- clean β-Si3N4(0001) surface, C atom (in C5H5Mg; bonded to H, 2 C and Mg; one of 2 alike) of reacted MgCp2 (split into C5H5Mg (on N and Si) and C5H5 (on Si)), coverage 0.67 per nm²: r²SCAN ΔSCF on r²SCAN+rVV10 geometries (remark: its lab check passed, but had no case like this; the surface is metastable, as it has a lower form; other products may be lower) core-level C 1s binding energy (from the vacuum level of the adsorbate-free surface, calibrated to one measured line) 290.20 eV
- Si(100)-(2×1), with one H on each dimer atom, C atom (in C8H18N2Ni; bonded to H, N and 2 C; one of 2 alike) of the adsorbed product of the step Si-H* + Ni(iPr-amd)2 → Si-Ni(iPr-amd)* + HiPr-amd (iPr-amd = N,N'-diisopropylacetamidinato), coverage 0.85 per nm²: PBEsol ΔSCF on r²SCAN+rVV10 geometries (remark: its lab check passed, but had no case like this; the product may have lower forms) core-level C 1s binding energy (from the vacuum level of the adsorbate-free surface, calibrated to one measured line) 290.62 eV
- a-HfO2 (6.7 OH/nm²), C atom (in C9H17N2Zr; bonded to 3 H and N; C-N 1.47 Å) of the adsorbed product of the step O-H* + ZrCp(NMe2)3 → O-Zr(C5H5)(NMe2)2* + HNMe2, coverage 0.84 per nm²: r²SCAN ΔSCF on r²SCAN+rVV10 geometries (remark: its lab check passed, but had no case like this; one small patch, and a learned potential made the glass; the product may have lower forms) core-level C 1s binding energy (from the vacuum level of the adsorbate-free surface, calibrated to one measured line) 290.08 eV
- bare Mo(110), C atom (bonded to H, 2 C and Ru; one of 5 alike) of intact adsorbed RuCp2, coverage 0.89 per nm²: RPBE ΔSCF on r²SCAN+rVV10 geometries (remark: its lab check passed, but had no case like this; partly dissociated, with a bond stretched by over 18%) core-level C 1s binding energy (from the Fermi level, calibrated to one measured line) 284.65 eV
- α-cristobalite SiO2 (101) with silanol number αOH = 4.9 nm⁻² (single silanols), C atom (in CHNiO2; bonded to H, 2 O and Ni) of the adsorbed product of the step O-Ni(C5H5)* + HCOOH → O-Ni(O2CH)* + CpH (earlier: NiCp2 binds at O-H and loses Cp as CpH), coverage 0.61 per nm²: HSE06 ΔSCF on r²SCAN+rVV10 geometries (remark: its lab check passed, but had no case like this; the product may have lower forms; less sure, as electrons probably drifted into a level that the hole pulls down) core-level C 1s binding energy (from the vacuum level of the adsorbate-free surface, calibrated to one measured line) 294.84 eV
- Si0.5Ge0.5(100)-(2×1) with the dangling bond of every dimer atom saturated by one H, C atom (in C2H5Zn; bonded to 2 H, C and Zn) of the adsorbed product of the step Si-H* + ZnEt2 → Si-ZnEt* + C2H6, coverage 0.82 per nm²: HSE06 ΔSCF on r²SCAN+rVV10 geometries (remark: its lab check passed, but had no case like this; one random arrangement of the alloy; the product may have lower forms) core-level C 1s binding energy (from the vacuum level of the adsorbate-free surface, calibrated to one measured line) 288.37 eV